Computed values

a Pca2_1 ZrO₂ (100) slab in vacuum (6 cation layers) (c as the polar axis, uptake of 3 H₂O per surface in a 26 Å² cell) was studied in one-shot HSE06 on r2SCAN+rVV10 orbitals and geometries (remark: not checked against measurements; some molecules are loosely bound and turn easily; sensitive to the arrangement of H), where its change in ionization potential relative to the bare film (from the bulk VBM, averaged over both surfaces) equals -1.24 eV.
a Pca2_1 HfO₂ (101) slab in vacuum (8 cation layers) (polar direction c, 36 Å² surface cell with 1 H⁺ attached to the negative face and 1 NH₂⁻ to the positive face) was studied in one-shot HSE06 on r2SCAN+rVV10 orbitals and geometries (remark: not checked against measurements; sensitive to the arrangement of H), where its change in ionization potential relative to the bare film (from the bulk VBM, averaged over both surfaces) equals -0.45 eV.
Within one-shot HSE06 on r2SCAN+rVV10 orbitals and geometries, a freestanding Hf₀.₅Zr₀.₅O₂ membrane with (1̄11) faces and 3 cation layers, derived from the monoclinic P21/c polymorph (Hf/Zr alternating plane by plane, after adsorption of 4 H₂O per side per 44 Å² cell) (remark: not checked against measurements; some molecules are loosely bound and turn easily; sensitive to the arrangement of H) is found to have a change in ionization potential relative to the bare film (from the bulk VBM, averaged over both surfaces) of -1.64 eV.
Within one-shot HSE06 on r2SCAN+rVV10 orbitals and geometries, a freestanding (110)-oriented rutile TiO₂ (P42/mnm) film 4 cation layers thick (2×1 supercell, 1 NH₃ adsorbed on each surface per 38 Å² cell) (remark: not checked against measurements; sensitive to the arrangement of H) is found to have a change in ionization potential relative to the bare film (from the bulk VBM, averaged over both surfaces) of -1.88 eV.